With PBEsol, we obtain for SrLaPt2Zn2 (P-3m1) a lowest optical phonon at the zone centre (negative if imaginary) of 57.30 cm⁻¹. Calculations on CdAs2 (I4122) (uniaxial strain ε = -1.6% along [001]) with HSE06 yield a lowest optical phonon at the zone centre (negative if imaginary) of 52.34 cm⁻¹. Calculations on HfNiSi (I4/mmm) with PBEsol yield a lowest optical phonon at the zone centre (negative if imaginary) of 114.2 cm⁻¹, a resistivity from phonons at 300 K (in the basal plane) of 28.08 μΩ cm, a resistivity from phonons at 300 K (along c) of 11.62 μΩ cm and an electrons' mean free path at 300 K of 7.125 nm. With PBEsol, we obtain for YBi3O4Se2 (Amm2) ((001) biaxial strain, ε = +1%) a lowest optical phonon at the zone centre (negative if imaginary) of 53.32 cm⁻¹, a mean electronic relative permittivity of 10.68 and a long-wavelength refractive index (mean over directions) of 3.269. Calculations on Mg2Y3Sc (P4/mmm) (uniaxial strain ε = -1.5% along [100]) with r2SCAN yield a lowest optical phonon at the zone centre (negative if imaginary) of 69.68 cm⁻¹. Calculations on MgSnPAs (R3m) with PBEsol yield a lowest optical phonon at the zone centre (negative if imaginary) of 61.33 cm⁻¹. Calculations on Pt2CoAl3 (P4/mmm) (uniaxial strain ε = +0.75% along [110]) with PET-OMAD-S (machine-learned potential) yield a lowest optical phonon at the zone centre (negative if imaginary) of 55.27 cm⁻¹. Calculations on CsCuC2 (P4/mmm) with r2SCAN yield a lowest optical phonon at the zone centre (negative if imaginary) of 28.55 cm⁻¹, a mean electronic relative permittivity of 3.542 and a long-wavelength refractive index (mean over directions) of 1.882. With PBEsol, we obtain for ordered Sr0.5Ca1.5Zn (P4mm) a lowest optical phonon at the zone centre (negative if imaginary) of 47.25 cm⁻¹, a resistivity from phonons at 300 K (in the basal plane) of 21.83 μΩ cm, a resistivity from phonons at 300 K (along c) of 21.77 μΩ cm, an electron-phonon coupling constant λ of 0.248 and an electrons' mean free path at 300 K of 9.086 nm. With PBEsol, we obtain for Ti4C5 (I4/m) a lowest optical phonon at the zone centre (negative if imaginary) of 275.9 cm⁻¹. With PBEsol, we obtain for CoPdGe2Si2 (R-3m) a lowest optical phonon at the zone centre (negative if imaginary) of 70.16 cm⁻¹, a resistivity from phonons at 300 K (in the basal plane) of 18.77 μΩ cm, a resistivity from phonons at 300 K (along c) of 29.44 μΩ cm, an electron-phonon coupling constant λ of 0.398 and an electrons' mean free path at 300 K of 8.362 nm. With AM05, we obtain for Ca3N2 (P-3m1) ((10-10) biaxial strain, ε = +2.4%) a lowest optical phonon at the zone centre (negative if imaginary) of 105.8 cm⁻¹. Calculations on RbScS2 (P63/mmc) with PBEsol yield a lowest optical phonon at the zone centre (negative if imaginary) of 59.90 cm⁻¹, a mean lattice thermal conductivity at 300 K of 4.212 W/(m K), a lattice thermal conductivity across the c axis at 300 K of 4.784 W/(m K), a lattice thermal conductivity along the c axis at 300 K of 3.068 W/(m K) and a mean lattice thermal conductivity at 300 K with a single isotope of each element of 4.239 W/(m K). Calculations on Ga3AlPAs3 (R3m) with PET-OMAD-S (machine-learned potential) yield a lowest optical phonon at the zone centre (negative if imaginary) of 45.61 cm⁻¹. Calculations on Ti2GeSSe5 (P3m1) with rVV10 yield a lowest optical phonon at the zone centre (negative if imaginary) of 22.99 cm⁻¹. With PET-OMat-S (machine-learned potential), we obtain for CoRh4Ti5 (P4/mmm) a lowest optical phonon at the zone centre (negative if imaginary) of 52.01 cm⁻¹.